Task: estimate the ωB97M-V//ωB97X-D3(BJ) result for gas-phase fragmentation of the TaCl₄(NH₂)⁻ anion to TaCl₃(NH₂)⁻ and atomic chlorine (remark: not checked against measurements; spin-contaminated).
Answer: E_diss at 0 K 4.71 eV

Task: estimate the ωB97M-V//ωB97X-D3(BJ) result for gas-phase fragmentation of the SnFI⁻ anion to SnF⁻ and atomic iodine (remark: not checked against measurements).
Answer: E_diss at 0 K 3.20 eV

Q: What does ωB97M-V//ωB97X-D3(BJ) give for the gas-phase dissociation Mo(allyl)(CO)2⁺ → Mo(CO)2 + allyl⁺ (remark: not checked against measurements; a ground state's spin is unsure)?
A: The E_diss at 0 K is 4.40 eV.

Q: What does ωB97M-V//ωB97X-D3(BJ) give for the gas-phase dissociation MoCpH⁻ → MoH⁻ + Cp (remark: not checked against measurements; a ground state's spin is unsure)?
A: The E_diss at 0 K is 3.44 eV.

Q: What does ωB97M-V//ωB97X-D3(BJ) give for the gas-phase dissociation ZnCl(OtBu)⁻ → Zn(OtBu)⁻ + Cl (remark: not checked against measurements)?
A: The E_diss at 0 K is 3.58 eV.

Q: What does ωB97M-V//ωB97X-D3(BJ) give for the gas-phase dissociation CuCp(OH)⁺ → CuCp + OH⁺ (remark: not checked against measurements; the double hybrid and the other functionals disagree)?
A: The E_diss at 0 K is 7.57 eV.

Task: estimate the ωB97M-V//ωB97X-D3(BJ) result for the gas-phase reaction IrCl₃(OH)⁻ → IrCl₃⁻ + OH (remark: not checked against measurements; a ground state's spin is unsure).
Answer: E_diss at 0 K 3.29 eV

Q: What does ωB97M-V//ωB97X-D3(BJ) give for gas-phase fragmentation of the SiHF⁻ anion to SiH⁻ and atomic fluorine (remark: not checked against measurements)?
A: The E_diss at 0 K is 5.71 eV.

Task: estimate the ωB97M-V//ωB97X-D3(BJ) result for the gas-phase dissociation HfCl3(OEt)⁺ → HfCl2(OEt) + Cl⁺ (remark: not checked against measurements).
Answer: E_diss at 0 K 7.97 eV

Q: What does ωB97M-V//ωB97X-D3(BJ) give for the gas-phase dissociation SF5Cl⁻ → SF5⁻ + Cl (remark: not checked against measurements)?
A: The E_diss at 0 K is 1.04 eV.

Q: What does ωB97M-V//ωB97X-D3(BJ) give for the gas-phase dissociation Mo(Me-amd)⁺ → Mo⁺ + Me-amd (Me-amd: N,N'-dimethylacetamidinato) (remark: not checked against measurements)?
A: The E_diss at 0 K is 4.41 eV.

Task: estimate the ωB97M-V//ωB97X-D3(BJ) result for the gas-phase reaction MoO₂Cl₂(OH₂)⁻ (weakly bound complex) → MoO₂Cl₂⁻ + H₂O (remark: not checked against measurements).
Answer: E_diss at 0 K 0.39 eV

Task: estimate the ωB97M-V//ωB97X-D3(BJ) result for the gas-phase dissociation Ti(NH2)3(NMe2)⁺ → Ti(NH2)2(NMe2)⁺ + NH2 (remark: not checked against measurements).
Answer: E_diss at 0 K 2.59 eV

Q: What does ωB97M-V//ωB97X-D3(BJ) give for the gas-phase dissociation TiCl3(OEt)⁻ → TiCl2(OEt) + Cl⁻ (remark: not checked against measurements)?
A: The E_diss at 0 K is 2.63 eV.

Task: estimate the ωB97M-V//ωB97X-D3(BJ) result for gas-phase fragmentation of the WOF₄(AsH₃)⁻ anion to WOF₃(AsH₃)⁻ and atomic fluorine (remark: not checked against measurements; a ground state's spin is unsure).
Answer: E_diss at 0 K 6.02 eV

Q: What does ωB97M-V//ωB97X-D3(BJ) give for the gas-phase dissociation Sb(OMe)3⁻ → Sb(OMe)2⁻ + OCH3 (remark: not checked against measurements)?
A: The E_diss at 0 K is 2.20 eV.